Simulation summary

Within transition-state theory on r2SCAN+rVV10, the reaction O-H* + Zr(NMe2)4 → O-Zr(NMe2)3* + HNMe2 (Zr(NMe2)4 = tetrakis(dimethylamido)zirconium) at a full inhibitor layer of acetic acid (bound by AcOH + OH* → C2H3O2* + H2O; 3.4 per nm²), less one molecule per cell, on amorphous SiO2 with 4.1 OH/nm² (in-plane cell area 1.45 nm², pressure of the gas 10 Pa) (remark: not checked against measurements; one patch of a glass that a learned potential made; the slab has a lower form; with estimated vibrations) is found to have a −k_B d ln k_des/d(1/T) of the gaseous product at 250 °C of 0.80 eV, a log₁₀ of the Arrhenius prefactor for desorption of the gaseous reaction product, in s⁻¹, at 250 °C of 17.4 and a log10 k in s⁻¹ for the product desorption step at 250 °C of 9.6.